DFT results

With r²SCAN on HSE06 geometries, we obtain for interstitial H in α-quartz germania (space group P3_121) (charge 0, spin 1/2, about C1 symmetry, nucleus: Ge with 4 O at 1.73 to 1.75 Å, 3.21 Å from the atom with the most spin) (remark: this charge is never the stable one; the isotropic part lacks core polarization) an a_iso(⁷³Ge) of -45.7 MHz and an anisotropic ⁷³Ge hyperfine coupling constant b (A∥ = a + 2b) of -0.97 MHz.